DFT results

non-crystalline InGaZnO4 formed by cooling at 270 kelvin per picosecond, H atom (of a hydroxyl; nearest O at 0.989 and 1.73 Å; its O has Ga at 1.92 Å (which has 4 O), Zn at 2.17 Å (4 O), In at 2.19 Å (6 O)) at interstitial H (charge +1; as a hydroxyl; nearest metals Ga at 2.4 Å, Zn at 2.6 Å, Ga at 2.6 Å, In at 2.7 Å and In at 2.7 Å) by r²SCAN (remark: such values missed their lab check, which had only other elements; a learned potential made the glass) → quadrupole coupling C_Q of ²H 0.219 MHz, field-gradient asymmetry η 0.00
amorphous HfO2 with 6.7 OH per nm², reaction O-H* + HfCp(NMe2)3 → O-Hf(C5H5)(NMe2)2* + HNMe2 (HfCp(NMe2)3 = (cyclopentadienyl)tris(dimethylamido)hafnium) at a full inhibitor layer of 3-hexyne (bound by hexyne + H* → C6H11*; 2.5 per nm²), 1.19 nm² cell, gas at 10 Pa by transition-state theory on optB88-vdW//r2SCAN+rVV10 (remark: not checked against measurements; a surface atom is drawn up, over an unknown barrier; an unconfirmed saddle; one patch of a glass that a learned potential made; with estimated vibrations) → log10 of the net rate per site in s⁻¹, ignoring competing reactions (150 °C) -20.3, log10 of the net rate per site in s⁻¹, ignoring competing reactions (250 °C) -17.8, log10 of the net rate per site in s⁻¹, ignoring competing reactions (350 °C) -16.1